Calculated properties

In-Zn-O in the amorphous phase (In:Zn at. ratio 2:1), O atom (bonded to 3 In and 1 Zn; 3.20 Å from the defect) at interstitial H (charge -1; as a hydroxyl; nearest metals Zn at 2.2 Å, In at 2.6 Å, Zn at 2.9 Å, In at 3.1 Å and In at 3.1 Å)
functional: HSE06 on r2SCAN geometries
remark: such values missed their lab check; a learned potential made the glass; the structure isn't a minimum in HSE06; it may ionize in a larger cell; metals trap two of the electrons, and in HSE06 such forms are almost never as stable as charge +1; includes a lasting rearrangement of the glass
electric quadrupole coupling constant C_Q of the O-17 nucleus: -2.93 MHz